First-principles data

Calculations on an interstitial sulfur impurity just beneath the (110) face of tantalum (S in its lowest-energy position at 2.15–4.3 Å depth, 1.6 atoms nm⁻²) with r2SCAN+rVV10 on rescaled rev-vdW-DF2 geometries (remark: the same calculation in rev-vdW-DF2 missed its lab check on pure metals) yield an absorption energy (S taken from gaseous H2S minus H2, negative if exothermic) of -0.21 eV and an energy relative to S on the surface of 3.47 eV.
Calculations on C49-TiSi$_2$(021), Si termination, with H in a subsurface interstitial site (axes a < c < b, 1.2 H atoms/nm², most stable site up to 2.37 Å deep) with RPBE on rescaled rev-vdW-DF2 geometries (remark: the same calculation in rev-vdW-DF2 missed its lab check on pure metals; the real surface would probably be partly covered by its own adatoms) yield an absorption energy (H taken from gaseous ½ H2, negative if exothermic) of 0.69 eV and an energy relative to H on the surface of 0.93 eV.